Calculated properties

compound, symmetry, functional, wavenumber of the lowest-lying optical phonon at the Brillouin zone centre (negative if imaginary) [cm-1]
In2TeSe, R3m, PBE+D3(BJ), 35.13